Computed values

With r2SCAN+rVV10, we obtain for W on the Bi site (W$_\text{Bi}$) in rhombohedral Bi$_{2}$Te$_{3}$ [R$\bar{3}$m] (remark: the spin is unsure) a local moment on the W atom (charge 0, in its PAW sphere) of 2.37 μB.
Calculations on Cl loss from SiCl$_{4}$* to give SiCl$_{3}$* and Cl* on the Si-terminated (110) facet of Mo$_{3}$Si already carrying 8.9 C adatoms per nm² (surface cell area 1.35 nm²) with optB88-vdW//rev-vdW-DF2 (remark: the same calculation in rev-vdW-DF2 missed its lab check on clean surfaces' barriers; the surface itself rearranges; an adsorbed state may be short-lived; may include a further rebuilding of the surface; a lower path may have been missed) yield a reverse activation barrier from the separately adsorbed products of 1.76 eV.
With r2SCAN, we obtain for the Ga–F complex (Ga$_\text{Zr}$–F$_\text{i}$) in m-O$_{2}$Zr (most stable geometry for each charge state) (remark: not checked against measurements) a transition level above valence band (0/-2) of 1.23 eV, a pressure coefficient of the transition level's height above the valence band (0/-2) of -23 meV/GPa and a pressure coefficient of the transition level's depth below the conduction band (0/-2) of 24 meV/GPa.
With r2SCAN+rVV10, we obtain for the etch step (*N)Si(OH)3 + H2O(g) + H2O(g) → *NH + H2O(g) + Si(OH)4(g) (H2O breaking the last Si-N back bond, with a second H2O as the proton's relay; once the site has reacted with 2 H2O; the site also has a dative bond to *NH2) on β-Si3N4(10-10) with 4.5 NH2 and 4.5 NH per nm² (1.32 nm² cell) a zero-point correction to the activation barrier (from the adsorbed state) of -0.14 eV, a zero-point correction to the transition-state energy (relative to the separated reactants) of 0.08 eV, a zero-point correction to the co-adsorption energy of both molecules before reaction of 0.22 eV and a zero-point correction to the reaction energy (from the separated reactants to the separated products) of -0.05 eV.
With HISS, we obtain for Ir on Zn's site in wurtzite ZnO [P63mc] (net spin 1 μB at charge +2 and 2 μB at charge +1) a mass-weighted displacement ΔQ between the charge states (+2/+1) of 2.95 amu^½ Å and a largest displacement of an atom between the charge states (+2/+1) of 0.23 Å.
Calculations on Al on Si's site near the interface of Si3N4 on the polar faces of Al0.25Ga0.75N (0.8 Å into the amorphous Si3N4 from interface 2, the N face, (000-1), of Al0.25Ga0.75N against Si3N4, at a site bonded to 4 N) with HISS (remark: one site in one model; the same calculation in HSE06 missed its lab check) yield a transition level above valence band of Al0.25Ga0.75N (0/-1) of 1.44 eV.
With r2SCAN+rVV10, we obtain for a short-circuited Pt(111)/wurtzite Al$_{0.67}$Sc$_{0.33}$N(0001)/Pt(111) capacitor (8 cation planes thick, ordered alloy with zigzag chains of the rarer cation, fcc Pt strained to fit the film, abrupt single-domain model, with Ta in place of the metal of the electrode's first plane at its top interface, polarized away from the top interface, at the interface that the polarization points away from) (remark: not checked against measurements; an electrode reconstructed) a distance from the film's outermost cations to the electrode's first plane of 2.54 Å, a buckling of the electrode's first plane of 0.10 Å, a Bader charge of the nearer half of the electrode of 5.37 e/nm², a mean Bader charge of the film's outermost N of -2.10 e and a greatest height of the film's N beyond its outermost cations of 0.85 Å.
With rev-vdW-DF2//r2SCAN+rVV10, we obtain for the reaction O-Pd(acac)* + N2H4 → O-Pd(NHNH2)* + Hacac (co-reactant's ligand exchange; following O-H* + Pd(acac)2 → O-Pd(acac)* + Hacac; the grafted Pd is bonded to one O and one OH of the surface) on α-cristobalite SiO$_{2}$(101) with a single-silanol surface concentration of 4.9 × 10¹⁴ cm⁻² (1.63 nm² supercell) (remark: not checked against measurements; includes a rearrangement of the surface) an adsorption energy before reaction (negative if bound) of -1.78 eV.
With LAK on r2SCAN geometries, we obtain for an O atom (bonded to 4 In; 2.64 Å from the defect) at an O vacancy with one H 2.6 Å away (charge -1; as H on metal; the missing O was bonded to 4 In; the metals nearest to the vacant site are In at 1.8 Å, In at 2.1 Å, In at 2.3 Å, In at 3.0 Å and In at 3.9 Å) in a-In$_{2}$O$_{3}$ (remark: such values missed their lab check; a learned potential made the glass; it may ionize in a larger cell; metals trap two of the electrons, and in HSE06 such forms are almost never as stable as charge +1) a quadrupole coupling C_Q of ¹⁷O of 1.83 MHz.
Calculations on a Ga atom (bonded to 4 O; 3.96 Å from the defect) at an O vacancy (charge 0; the missing O was bonded to 4 Zn; nearest metals Zn at 1.8 Å, Zn at 1.8 Å, Zn at 1.9 Å, Zn at 3.0 Å and Ga at 3.3 Å) in amorphous oxide of Ga and Zn in the atomic ratio 1:1 with r2SCAN (remark: such values missed their lab check; a learned potential made the glass; the sign means little, as η is near 1) yield a quadrupole coupling C_Q of ⁷¹Ga of -18.4 MHz and a field-gradient asymmetry η of 0.94.
With PBEsol, we obtain for an individual Ti adatom at the Pd(111) B-step with triangular microfacets (remark: the same calculation in r2SCAN+rVV10 missed its lab check on barriers; the adatom is metastable, as it's lower once it enters or rearranges the surface; the program warned about an electronic state) a hopping barrier on the upper terrace of 0.138 eV, a hopping barrier along the step's foot of 0.241 eV, a barrier for descending the step by a hop, from its upper edge of 1.159 eV, a Ehrlich-Schwoebel barrier by a hop (descent saddle less terrace saddle) of 1.021 eV, a barrier for descending the step by exchange, from its upper edge of 0.142 eV and a Ehrlich-Schwoebel barrier by exchange (descent saddle less terrace saddle) of 0.003 eV.
With optB88-vdW on rev-vdW-DF2 geometries, we obtain for an ordered monolayer of the sulfonic acid C18H38O3S (R-SO3H → RSO3* + ½ H2, R = octadecyl) on (111) face of bare silver (remark: this kind of calculation missed its lab check) a packing density with the lowest energy per molecule (out of 3.47, 3.97 and 4.63) of 4.63 molecules/nm².
With rev-vdW-DF2, we obtain for the reaction Ru(C6H6)(chd)* → Ru(cyclo[CH2CHCHCHCHCH])(C6H6)* + H* on Ru(10-15) precovered with 5.9 O per nm² (1.69 nm² cell, chd: 1,3-cyclohexadiene) (remark: this method missed its lab check on clean surfaces' barriers; the layer rearranges into a higher form than its reference, and a lower one may exist; an adsorbate's ring lies on the surface, and has nearly left its metal; the barrier may be far too high, as the path may not begin at the reactant's lowest pose; the search may have missed a lower arrangement of the layer; the barrier may be too low, as DFT didn't follow the whole path) an activation barrier from the adsorbed reactant of 0.57 eV.
With HSE06 ΔSCF on r2SCAN geometries, we obtain for the Li–Sn complex (Li$_\text{Ga}$–Sn$_\text{Ga}$) in GaN (charge -1, atom: N with 2 Ga at 1.90 Å, 1 Sn at 1.99 Å and 1 Li at 2.05 Å, 2.0 Å from the defect) (remark: such values missed their lab check) a core-level N 1s binding-energy shift (relative to the perfect crystal) of -0.89 eV.
With DD-RSH-CAM, we obtain for Co at an interstitial site (Co$_\text{i}$) in cubic Al$_{4}$AsSb$_{3}$ [P$\bar{4}$3m] (alloy with an ordered atomic arrangement) (remark: a lower state may be missing; a less sure level; this method missed its lab check on levels) a zero phonon line (electron capture at charge +2) of 1.11 eV, a relaxation energy (electron capture at charge +2) of 0.10 eV, a mean phonon energy (electron capture at charge +2) of 35 meV, a lower bound on the Huang Rhys factor (electron capture at charge +2) of 3.0, a classical barrier to nonradiative capture (electron capture at charge +2) of 2.47 eV and an emission peak if radiative (electron capture at charge +2) of 1.01 eV.
Calculations on a Ga atom (bonded to 4 O; 3.62 Å from the defect) at an O vacancy (charge +2; the missing O was bonded to 3 Ga; nearest metals Ga at 1.9 Å, Ga at 2.2 Å, Ga at 2.6 Å, In at 2.8 Å and Ga at 3.1 Å) in amorphous oxide of In and Ga in the atomic ratio 1:2 with r2SCAN (remark: such values missed their lab check; a learned potential made the glass; includes a lasting rearrangement of the glass) yield a quadrupole coupling C_Q of ⁷¹Ga of 12.4 MHz and a field-gradient asymmetry η of 0.76.
Calculations on Er on the Ga site (Er$_\text{Ga}$) in luzonite AlAs$_{4}$Ga$_{3}$ (ordered phase of the alloy, optimal growth conditions for incorporation, chemical potentials of -2.62 eV (Er) and 0 eV (Ga) relative to their elemental references) with r2SCAN with HSE06 band edges (remark: the guest's 4f shell is frozen; not checked against measurements) yield a formation energy with Fermi level at valence band top (charge 0) of 2.12 eV and a formation energy with Fermi level in mid gap of 2.12 eV.
With PBEsol on HSE06 geometries, we obtain for the Lu–Ti complex (Lu$_\text{Hf}$–Ti$_\text{Hf}$) in monoclinic HfO$_{2}$ [P2$_{1}$/c] (charge +1, spin 1, about C1 symmetry, nucleus: Lu with 7 O at 2.14 to 2.30 Å, part of the defect, 3.88 Å from the atom with the most spin) (remark: the isotropic part lacks core polarization) an isotropic ¹⁷⁵Lu hyperfine coupling a of -8.38 MHz and an axial ¹⁷⁵Lu hyperfine coupling b (A∥ = a + 2b) of 0.55 MHz.
With PBEsol, we obtain for W_3/graphene (putative global minimum, unreacted with the surface) (remark: the same calculation in r2SCAN+rVV10 missed its lab check) a binding energy per atom against isolated adatoms (positive if bound) of 3.31 eV, an energy to detach one atom as an isolated adatom of 5.31 eV, an energy per atom relative to the bulk metal of 4.80 eV and a binding energy per atom against free atoms (positive if bound) of 4.34 eV.
With r2SCAN+rVV10 on rev-vdW-DF2 geometries, we obtain for an ordered monolayer of the sulfonic acid C6H6O3S (R-SO3H → RSO3* + H*, R = phenyl, H* on a surface anion) on bare tetragonal SrTiO3(001), TiO2-ended (3-molecule cell, 4.95 molecules/nm²) (remark: this kind of calculation missed its lab check; such changes were mostly too negative) a change in work function on coating (the step in the vacuum level, with no band bending) of -0.80 eV.
Calculations on 4H-SiC (P63mc) with Pb on 1.56% of the Si sites (7.6×10²⁰ cm⁻³) (periodic array of neutral dopants, site beside 4 C (hexagonal), at the undoped r2SCAN lattice, site symmetry 3m, no spin-orbit coupling) with r2SCAN (remark: not checked against measurements; another form is close in energy, and other methods may prefer it) yield a band velocity relative to the undoped band's (corrected for the array's band folding, conduction band, at the level that one electron per dopant would reach) of 1.01, a spectral weight kept by the unfolded band (conduction band, at the level that one electron per dopant would reach) of 96 %, a share of the band on Pb (conduction band, at the level that one electron per dopant would reach) of 1.0 % and a share of the band on the replaced atom before doping (conduction band, at the level that one electron per dopant would reach) of 1.2 %.
Calculations on a single Al adatom on the Zr(0001) surface with transition-state theory on RPBE with PBEsol's prefactor (remark: the same calculation in r2SCAN+rVV10 missed its lab check on barriers; the program warned about an electronic state; the slab's magnetism may be an artefact) yield a rate per path of hopping in the easiest direction (25 °C) of 2.1e+10 s⁻¹ and a rate per path of hopping in the easiest direction (100 °C) of 6e+10 s⁻¹.
Calculations on an O atom (bonded to 2 In and 2 Ga; 2.57 Å from the defect) at an O vacancy holding two H (charge 0; as two H on metals; the missing O was bonded to 4 In; nearest metals In at 2.2 Å, In at 2.2 Å, In at 2.3 Å, In at 2.4 Å and Ga at 3.7 Å) in amorphous In-Ga oxide (In:Ga = 2:1) with r2SCAN (remark: not checked against measurements; a learned potential made the glass; with the core hole its sign may differ) yield an initial-state O 1s binding-energy shift (relative to its element's mean in the defect-free film) of 0.44 eV and an initial-state O 1s binding-energy shift (relative to the same atom without the defect) of 0.03 eV.
With r2SCAN+rVV10, we obtain for the reaction Ge-O + HBr → Ge-Br + H-O of one molecule with one Ge-O bond in GeO$_{2}$ (amorphous) (for one representative 1.76 Å Ge–O bond, attacked Ge coordinated by 4 O, leaving O by 2 Ge, Ge–O–Ge angle 116°) (remark: not checked against measurements; a learned potential made the glass) an energy of the molecule beside the bond before it reacts (relative to the free gas and the empty glass) of -0.06 eV.
Calculations on the band of the Si-H stretch of SiH bonded to three Si (5 modes per cell) at the reacting site before the step Si-H* + MoOCl4 → Si-MoOCl3* + HCl on H-terminated Si(100)-(2×1) (one H per dimer atom) (cell area 1.2 nm²) with PBEsol (remark: not checked against measurements) yield an infrared intensity (per cell, field normal to the surface) of 68 km/mol.
Calculations on the reaction HfHCp(NH)* → HfH(Cp)* + NH* on Hf/N-terminated HfN(100) with r2SCAN+rVV10//rev-vdW-DF2 (remark: the same calculation in rev-vdW-DF2 missed its lab check) yield an activation barrier from the adsorbed reactant of 2.34 eV.
With r2SCAN, we obtain for interstitial O close to the interface of Al$_{2}$O$_{3}$ on the Ga-terminated (001) surface of GaAs (0.7 Å into the GaAs from interface 2, the lower cation-terminated (001) face of GaAs against Al2O3, bonded to 4 Al at charge 0, bonded to 2 Al at charge -2, Fermi level at the VBM of GaAs, against O2 molecules) (remark: one site in one model; its depth differs with its charge; not checked against measurements) a formation energy (charge -2) of -0.81 eV.
Calculations on gaseous CoCp(CO)(NCMe) (name: (acetonitrile)(carbonyl)(cyclopentadienyl)cobalt) with r2SCAN-D4//ωB97X-D3(BJ) (remark: not checked against measurements; the double hybrid and the other functionals disagree; a ground state's spin is unsure; the ion may have a lower form; another form is lower in this method) yield an adiabatic electron affinity (the anion is in loosely held pieces) of 0.68 eV.
Calculations on the reaction C2H5* + H* → C2H6(g) (recombinative desorption) at two neighbouring top atoms (Al-C2H5 and Al-H) on (0001) surface of AlN, hydrogen-terminated away from the reaction site (H adatoms at 0.75 per surface atom, 1.00 nm² cell) with ωB97M-V//r2SCAN+rVV10 (remark: r2SCAN+rVV10 missed its lab check on barriers; the saddle covers only part of the step) yield an activation barrier of 3.15 eV and an overall barrier (largest rise from any state to a later one, desorption included) of 3.16 eV.
With rev-vdW-DF2, we obtain for Ru(C2H5)Cl3 adsorbed on Al/Ru-terminated RuAl(110) a shortest bond from adsorbate Ru to surface Al of 2.32 Å, a shortest bond from adsorbate Ru to surface Ru of 2.81 Å, a shortest bond from adsorbate C to surface Ru of 2.33 Å, a shortest bond from adsorbate H to surface Ru of 1.75 Å, a shortest bond from adsorbate Cl to surface Ru of 2.37 Å and a Ru-C bond length within the adsorbate of 2.09 Å.
With HSE06, we obtain for the N–Y complex (N$_\text{O}$–Y$_\text{Al}$) in sapphire (Al$_{2}$O$_{3}$) (charge 0, spin 1/2, about C1 symmetry, nucleus: Y with 5 O at 2.06 to 2.28 Å and 1 N at 2.31 Å, part of the defect, 2.31 Å from the atom with the most spin) a net spin on the atom (in its Voronoi cell) of 0.027 electrons, a net s spin on the atom (in its PAW sphere) of 0.005 electrons, a net p spin on the atom (in its PAW sphere) of 0.034 electrons, a net d spin on the atom (in its PAW sphere) of 0.020 electrons and a net f spin on the atom (in its PAW sphere) of 0.008 electrons.
With LAK on r2SCAN geometries, we obtain for a Ga atom (bonded to 4 O at 1.83 to 1.91 Å) in amorphous oxide of In and Ga in the atomic ratio 1:1 (undefected host, quenched structure no. 5) (remark: such values missed their lab check; a learned potential made the glass) a quadrupole coupling C_Q of ⁷¹Ga of 15.1 MHz.